DFT results

crystal; functional; remark; result
trigonal BaZnO₂(011̄2)/cubic RbI(100) stack; r²SCAN+rVV10 with HSE06 band edges; -; "valence offset (film less substrate) 0.15 eV; conduction offset (film less substrate) -0.47 eV"
crystalline Hf₃Ta electrode on ZrO₂, with 7 O/nm² at the interface; r2SCAN; a learned potential made the glass; "work function of the parted electrode 3.853 eV; unrelaxed work of separation 2.884 J/m²"
orthorhombic Pd₂B(110)/monoclinic ZrO₂(111̄) contact; r²SCAN+rVV10 with HSE06 band edges; this method failed a lab check: a barrier's change between two metals on one substrate; "electron barrier 1.55 eV; hole barrier 3.65 eV"
Ir(111) on ScN(001) (rock salt structure); r²SCAN+rVV10 with HSE06 band edges; -; electron barrier 0.08 eV
Pnnm Pd2B(010) on Amm2 BaTiO3(010); r²SCAN+rVV10; -; "shortest distance across 1.35 Å; interface dipole 0.97 eV"
Tc3Ir on amorphous Al2O3; r²SCAN with HSE06 band edges; "a learned potential made the glass; doubtful"; hole barrier 3.942 eV
amorphous Y0.9Si0.1O1.55 on GaN; r²SCAN with hybrid band edges; a learned potential made the glass; hole barrier 1.277 eV
Ir2Si on GaN(10-10); r2SCAN; -; interface energy 1.13 J/m²
crystalline VWN₂ electrode on ZrO₂, with 2 O/nm² at the interface; r²SCAN with HSE06 band edges; "a learned potential made the glass; doubtful"; hole barrier 3.866 eV
W(110) on Nb2O5(111) (B-type pentoxide structure); r²SCAN+rVV10; this method failed a lab check: a work of adhesion's change between two substrates; "work of separation 2.03 J/m²; work of adhesion (at most twice the metal's surface energy) 2.03 J/m²; contact angle 119 degrees"
P212121 Ag2SiO3(001) on Pnma Rb2ZnCl4(001); r²SCAN+rVV10; -; "work of separation 0.70 J/m²; shortest distance across 2.02 Å; interface dipole 0.09 eV"
cubic Y₂O₃(110) with a cubic HoMg(110) overlayer; r²SCAN+rVV10; this method failed a lab check: work of separation; work of separation 1.95 J/m²
Al(111) on NbB(010) (CrB structure); r²SCAN+rVV10; this method failed its lab check; "work of separation 3.61 J/m²; work of adhesion (at most twice the metal's surface energy) 2.06 J/m²; contact angle 0 degrees"
tetragonal NbP(101)/monoclinic AlNbO₄(110) contact; r²SCAN+rVV10 with HSE06 band edges; this method failed a lab check: a barrier's change between two metals on one substrate; "electron barrier 1.00 eV; hole barrier 4.12 eV"
MoSe₂/In2Se3-down vdW heterojunction; r²SCAN+rVV10 with HSE06 band edges; -; electron barrier from the lower sheet into the upper 0.167 eV
cubic Mg₂GeO₄(110) with an orthorhombic Pd₃Te₂(010) overlayer; r²SCAN+rVV10; -; shortest distance across 2.05 Å